Calculated properties

alpha-MnAs was studied in r2SCAN meta-GGA, where its misfit strain for the best symmetry-preserving match to Si(111) equals 2.7 %, its smallest commensurate supercell area on Si(111) with at most 2% strain equals 154 Å², its epitaxial strain on Si(111) (best simple symmetry-preserving lattice match) equals 2.7 % and its in-plane strain for the best simple epitaxial match to the silicon (111) substrate equals 2.7 %.